monoclinic HfO<sub>2</sub>, point defect Pd<sub>Hf</sub>, net spin 0 μB at charge -2 and 1 μB at charge -3
functional: DD-r2SCAN
remark: such barriers missed their lab check, and real ones can be far lower
classical thermal barrier for electron capture from the 1D configuration-coordinate model, starting charge state -2: 0.05 eV
Marcus electron-capture barrier, q = -2: 0.04 eV